Simulation summary

* Sr₄Mg₄Ga₃Sn [Pm, monoclinic]: LDA (remark: doubtful: it includes the strain energy of another functional's geometry) formation energy from the elements -0.40 eV per atom
* Fe11Co5 [P4/mmm], neutral Co vacancy (site 1 of 3), 32-atom cell, Fe-rich: PET-OMat-S (machine-learned potential) formation energy E_f 1.83 eV
* hR24-WB₃, vanadium on the W site, 25% V-doped: HSE06 average DOS within approximately ±0.4 eV of the Fermi level 0.084 states/eV per atom
* Ta₂Pd₉Te [P4/mmm, tetragonal], neutral O interstitial, periodic cell with 24 atoms: HSE06 average DOS within approximately ±0.4 eV of the Fermi level 0.281 states/eV per atom
* Cr2Nb2C3Si [P3m1]: PBEsol+DMFT maximum dynamically screened moment of a d shell in the paramagnetic state 1.412 μ_B, largest instantaneous d-electron local moment 2.295 μ_B
* Cs₂NaNbOF₅ [I4mm, tetragonal], neutral F monovacancy (next to 1 Na and 1 Nb), periodic cell with 30 atoms: r2SCAN (remark: doubtful: the average over energy may be far from the value at the Fermi level itself, and can even change the other way) average DOS within approximately ±0.4 eV of the Fermi level 0.314 states/eV per atom
* ordered Hf₀.₅Zr₀.₅NiGe₂ [P4mm, tetragonal], Pt on the Ni site, substituted fraction x = 1/8: r2SCAN ΔE_sub -0.14 eV
* ordered In₀.₅Al₀.₅As₀.₅Sb₀.₅ [P3m1, trigonal]: HSE06 calculated width of the largest electronic gap close to EF 0.617 eV, calculated highest occupied to lowest unoccupied eigenvalue gap 0.617 eV
* (100) HfCu₄Zn₄ surface [I4/mmm, tetragonal], 8.4 Å thick layer: r2SCAN average nearest-neighbor distance ⟨dNN⟩ 2.532 Å, distance between the top and bottom atomic planes of the slab 6.992 Å, minimum nearest-neighbour distance 2.491 Å
* ordered Hg₀.₅Zn₀.₅Se₀.₁₂₅S₀.₁₂₅Te₀.₇₅ [P1, triclinic]: PET-OMat-S+D3(BJ) (machine-learned potential) formation energy from the elements -0.26 eV per atom
* Na2AgCl3 [I4/mmm], neutral Na vacancy, 30-atom cell, from the pure elements: MACE-MPA-0 (machine-learned potential) formation energy E_f 3.24 eV
* ordered In₀.₂₅Ga₀.₃₇₅Al₀.₃₇₅N [R3m, rhombohedral]: BLYP calculated width of the largest electronic gap close to EF 1.371 eV, calculated highest occupied to lowest unoccupied eigenvalue gap 1.371 eV